First-principles data

an extra K atom in amorphous La2O3, charge +1, mean over cells' lowest sites
functional: DFT (r2SCAN)
remark: a learned potential made the glass
Bader partial charge of potassium: 0.80 e
total spin moment M_tot: 0 Bohr magnetons

additional potassium atom in the amorphous GeO2 matrix, defect charge +1, ensemble average over cells
functional: DFT (r2SCAN)
remark: a learned potential made the glass
Bader charge of K at the migration saddle point: 0.90 e
N↑ − N↓ at the saddle point of migration: 0 Bohr magnetons
distance from K to its nearest atom at the transition state of migration: 2.59 Å
saddle-point strain energy of the amorphous network during migration: 0.54 eV

additional potassium atom in the amorphous TiSi2O6 matrix, defect charge +1, ensemble average over cells
functional: DFT (r2SCAN)
remark: a learned potential made the glass
Bader charge of K at the migration saddle point: 0.88 e
N↑ − N↓ at the saddle point of migration: 0 Bohr magnetons
distance from K to its nearest atom at the transition state of migration: 2.42 Å
saddle-point strain energy of the amorphous network during migration: 0.71 eV

additional potassium atom in the amorphous Al2SiO5 matrix, defect charge +1, ensemble average over cells
functional: DFT (r2SCAN)
remark: a learned potential made the glass
Bader charge of K at the migration saddle point: 0.82 e
N↑ − N↓ at the saddle point of migration: 0 Bohr magnetons
distance from K to its nearest atom at the transition state of migration: 2.35 Å
saddle-point strain energy of the amorphous network during migration: 1.49 eV

K adatom on a free-standing 1H-NbS2 monolayer containing a single top-layer S vacancy, as-landed position, atom supplied from below
functional: rev-vdW-DF2
Bader partial charge of potassium: 0.89 e
Hirshfeld atomic spin moment, K: 0.00 Bohr magnetons
total spin moment M_tot: 0 Bohr magnetons
shortest potassium–sulfur distance: 3.09 Å

additional potassium atom in the amorphous La2Si2O7 matrix, defect charge +1, ensemble average over cells
functional: DFT (r2SCAN)
remark: a learned potential made the glass
Bader charge on the potassium (K) atom before migration: 0.84 e
total magnetisation at the starting point of the migration path: 0 Bohr magnetons
nearest-neighbor distance of K in the initial state of migration: 2.55 Å
E_strain of the glass (initial state of migration): 0.78 eV

interstitial K in fluorinated silica glass (SiOF) containing 7% F, defect charge +1, ensemble average over cells
functional: DFT (r2SCAN)
remark: the glass is a bond-switching model
Bader charge on the potassium (K) atom before migration: 0.93 e
total magnetisation at the starting point of the migration path: 0 Bohr magnetons
nearest-neighbor distance of K in the initial state of migration: 2.69 Å
E_strain of the glass (initial state of migration): 0.23 eV

single K adatom on a free-standing h-BN monolayer containing a single N vacancy, as adsorbed, incident from above
functional: r2SCAN+rVV10
Bader partial charge of potassium: 0.86 e
Hirshfeld atomic spin moment, K: 0.00 Bohr magnetons
total spin moment M_tot: 0 Bohr magnetons
shortest potassium–nitrogen distance: 2.97 Å
shortest potassium–boron distance: 3.05 Å

individual K atom on free-standing graphene with a pore-6 defect (six atoms of one ring removed), its 6 edge atoms each decorated with a single F, at its adsorption site
functional: r2SCAN+rVV10
Bader partial charge of potassium: 0.95 e
Hirshfeld atomic spin moment, K: 0.00 Bohr magnetons
total spin moment M_tot: 0 Bohr magnetons
shortest potassium–fluorine distance: 2.47 Å

K single atom + V_Se(top) in free-standing InSe monolayer, as adsorbed, incident from above
functional: r2SCAN+rVV10
Bader partial charge of potassium: 0.88 e
Hirshfeld atomic spin moment, K: 0.01 Bohr magnetons
total spin moment M_tot: 1 Bohr magnetons
shortest potassium–selenium distance: 3.26 Å